| Compound | Space group | System | Functional | Remark | Surface energy per unit area [J/m^2] |
|---|---|---|---|---|---|
| (110)-oriented orthorhombic Au1 C1 Zr3 surface | Cmcm, no. 63 | 12.9 Å film | MACE-MPA-0 (machine-learned potential) | - | 1.92 |
| (100)-oriented tetragonal Ni1 Rh3 surface | I4/mmm, no. 139 | 5.6 Å film | optPBE-vdW | doubtful: it includes the strain energy of another functional's geometry | 2.37 |
| (10-10)-oriented hexagonal As1 Pd1 Rh1 surface | P-62m, no. 189 | 22.3 Å film | PBEsol | - | 1.60 |
| (11-20)-oriented hexagonal Cr1 Ru3 surface | P-6m2, no. 187 | 5.3 Å film | r²SCAN | - | 3.14 |
| (001)-oriented orthorhombic Lu2 O5 Ti1 surface | Cmcm, no. 63 | 15.4 Å film | HSE06 | - | 1.43 |
| TaTi2SiC4 | P3m1 | (11-20) surface, 8.2 Å film | PBEsol | - | 2.01 |
| Pt2ZnSi2 | C2/m | (110) surface, 4.1 Å film | optB88-vdW | doubtful: it includes the strain energy of another functional's geometry | 1.50 |
| BaZn2AlGe | I4mm | (100) surface, 8.9 Å film | LDA | doubtful: it includes the strain energy of another functional's geometry | 1.14 |
| (010)-oriented orthorhombic Ag1 Sr4 surface | Fdd2, no. 43 | 11.3 Å film | MS-PBEl | doubtful: it includes the strain energy of another functional's geometry | 0.45 |
| monoclinic GdS₂ (gadolinium disulfide) | P2₁/c, no. 14 | (001) face, 3.9 Å film | PBEsol+SOC | - | 0.58 |
| (101)-oriented tetragonal Ru2 Ta3 W1 surface | P4/mmm, no. 123 | 9.0 Å film | GAM | doubtful: it includes the strain energy of another functional's geometry | 3.83 |
| Y3NiIn2Ga3 | P-62m | (10-10) surface, 6.1 Å film | PBEsol | - | 1.09 |
| (100)-oriented tetragonal Mg2 Rh2 Zn1 surface | P4/mbm, no. 127 | 12.9 Å film | PET-OMat-S (machine-learned potential) | - | 1.59 |
| (010)-oriented orthorhombic Ba1 Ge1 Ni1 surface | Pnma, no. 62 | 4.2 Å film | HSE06 | doubtful: it includes the strain energy of another functional's geometry | 1.00 |
| (010)-oriented monoclinic Co1 Pd1 Y4 surface | C2/c, no. 15 | 13.1 Å film | r2SCAN+rVV10 | - | 1.01 |
| (100)-oriented tetragonal Cu2 Pu1 Si2 surface | I4/mmm, no. 139 | 3.9 Å film | PET-OMat-S (machine-learned potential) | not the ground state | 1.53 |
| (110)-oriented tetragonal Ge1 La1 Ni2 Sb1 surface | P4/nmm, no. 129 | 8.6 Å film | PBEsol | - | 1.28 |
| (100)-oriented tetragonal Ag2 Sn1 Y2 surface | P4/mbm, no. 127 | 15.2 Å film | PET-OMat-S (machine-learned potential) | - | 0.83 |
| (100)-oriented monoclinic Ga2 I3 surface | P2₁/c, no. 14 | 12.8 Å film | r²SCAN | doubtful: it includes the strain energy of another functional's geometry | 0.08 |
| PtCu4Ga | P-3m1 | (11-20) surface, 4.1 Å film | r²SCAN | - | 1.35 |
| (10-10)-oriented hexagonal In3 Ir2 Mg3 Pd1 surface | P-62m, no. 189 | 19.9 Å film | r2SCAN+SOC | - | 1.33 |
| (001)-oriented tetragonal Cu1 Ni2 surface | I4₁/amd, no. 141 | 10.5 Å film | HSE06 | doubtful: it includes the strain energy of another functional's geometry | 0.58 |
| (010)-oriented monoclinic Ba1 Rh2 Si2 surface | P2₁/c, no. 14 | 13.3 Å film | BEEF-vdW | doubtful: it includes the strain energy of another functional's geometry | 1.24 |
| (11-20)-oriented rhombohedral C1 Ge6 Si1 surface | R3m, no. 160 | 7.6 Å film | PET-OMAD-S (machine-learned potential) | - | 0.83 |